Calculated properties

| Formula | Symmetry | Method | Result |
|---|---|---|---|
| Ag<sub>2</sub>Br<sub>8</sub>TeTl | P2/m | r²SCAN+rVV10 | ε<sub>2</sub> at 0.5 eV excluding the intraband (Drude) term 0.39; ε<sub>2</sub> at 0.75 eV excluding the intraband (Drude) term 3.2; ε<sub>2</sub> at 1 eV excluding the intraband (Drude) term 2.0; ε<sub>2</sub> at 1.25 eV excluding the intraband (Drude) term 1.7; ε<sub>2</sub> at 1.5 eV excluding the intraband (Drude) term 1.5; ε<sub>2</sub> at 2 eV excluding the intraband (Drude) term 4.2 |
| Mg2Rh | P-62m | r2SCAN meta-GGA | ε<sub>2</sub> at 0.5 eV excluding the intraband (Drude) term 22; ε<sub>2</sub> at 0.75 eV excluding the intraband (Drude) term 23; ε<sub>2</sub> at 1 eV excluding the intraband (Drude) term 24; ε<sub>2</sub> at 1.25 eV excluding the intraband (Drude) term 20; ε<sub>2</sub> at 1.5 eV excluding the intraband (Drude) term 20; ε<sub>2</sub> at 2 eV excluding the intraband (Drude) term 18 |
| ordered Zr<sub>0.25</sub>Ti<sub>0.75</sub>Sb | R3 | r2SCAN meta-GGA | ε<sub>2</sub> at 3 eV excluding the intraband (Drude) term 16; ε<sub>2</sub> at 5 eV excluding the intraband (Drude) term 14 |
| intermetallic Nb<sub>3</sub>PdCu | I4mm | r2SCAN meta-GGA | ε<sub>2</sub> at 0.5 eV excluding the intraband (Drude) term 72; ε<sub>2</sub> at 0.75 eV excluding the intraband (Drude) term 57; ε<sub>2</sub> at 1 eV excluding the intraband (Drude) term 40; ε<sub>2</sub> at 1.25 eV excluding the intraband (Drude) term 32; ε<sub>2</sub> at 1.5 eV excluding the intraband (Drude) term 29; ε<sub>2</sub> at 2 eV excluding the intraband (Drude) term 29 |
| Cu<sub>4</sub>SSe<sub>2</sub>Te | I-4 | r2SCAN meta-GGA | ε<sub>2</sub> at 0.5 eV excluding the intraband (Drude) term 69; ε<sub>2</sub> at 0.75 eV excluding the intraband (Drude) term 34; ε<sub>2</sub> at 1 eV excluding the intraband (Drude) term 11; ε<sub>2</sub> at 1.25 eV excluding the intraband (Drude) term 5.3; ε<sub>2</sub> at 1.5 eV excluding the intraband (Drude) term 2.9; ε<sub>2</sub> at 2 eV excluding the intraband (Drude) term 1.2 |
| Pd4Cu3Ag2 | C2/m | r2SCAN meta-GGA | ε<sub>2</sub> at 3 eV excluding the intraband (Drude) term 9.9; ε<sub>2</sub> at 5 eV excluding the intraband (Drude) term 5.2 |
| ScCuP2 | Fmm2 | r2SCAN meta-GGA | ε<sub>2</sub> at 3 eV excluding the intraband (Drude) term 17; ε<sub>2</sub> at 5 eV excluding the intraband (Drude) term 10 |
| intermetallic Ag<sub>5</sub>Zn<sub>4</sub>In | P4/mmm | r2SCAN meta-GGA | ε<sub>2</sub> at 3 eV excluding the intraband (Drude) term 8.1; ε<sub>2</sub> at 5 eV excluding the intraband (Drude) term 2.8 |
| intermetallic Sc<sub>2</sub>Cu<sub>2</sub>Zn | Immm | r2SCAN meta-GGA | ε<sub>2</sub> at 0.5 eV excluding the intraband (Drude) term 67; ε<sub>2</sub> at 0.75 eV excluding the intraband (Drude) term 71; ε<sub>2</sub> at 1 eV excluding the intraband (Drude) term 47; ε<sub>2</sub> at 1.25 eV excluding the intraband (Drude) term 30; ε<sub>2</sub> at 1.5 eV excluding the intraband (Drude) term 21; ε<sub>2</sub> at 2 eV excluding the intraband (Drude) term 12 |
| BBi<sub>3</sub>Zr<sub>5</sub> | P6<sub>3</sub>/mcm | r2SCAN meta-GGA | ε<sub>2</sub> at 0.5 eV excluding the intraband (Drude) term 75; ε<sub>2</sub> at 0.75 eV excluding the intraband (Drude) term 51; ε<sub>2</sub> at 1 eV excluding the intraband (Drude) term 34; ε<sub>2</sub> at 1.25 eV excluding the intraband (Drude) term 23; ε<sub>2</sub> at 1.5 eV excluding the intraband (Drude) term 26; ε<sub>2</sub> at 2 eV excluding the intraband (Drude) term 22 |
| SrAl2 | Imma | r2SCAN meta-GGA | ε<sub>2</sub> at 0.5 eV excluding the intraband (Drude) term 21; ε<sub>2</sub> at 0.75 eV excluding the intraband (Drude) term 20; ε<sub>2</sub> at 1 eV excluding the intraband (Drude) term 28; ε<sub>2</sub> at 1.25 eV excluding the intraband (Drude) term 29; ε<sub>2</sub> at 1.5 eV excluding the intraband (Drude) term 28; ε<sub>2</sub> at 2 eV excluding the intraband (Drude) term 34 |
| HfZrNi4Al2 | P-6m2 | r2SCAN meta-GGA | ε<sub>2</sub> at 0.5 eV excluding the intraband (Drude) term 23; ε<sub>2</sub> at 0.75 eV excluding the intraband (Drude) term 32; ε<sub>2</sub> at 1 eV excluding the intraband (Drude) term 24; ε<sub>2</sub> at 1.25 eV excluding the intraband (Drude) term 19; ε<sub>2</sub> at 1.5 eV excluding the intraband (Drude) term 16; ε<sub>2</sub> at 2 eV excluding the intraband (Drude) term 13 |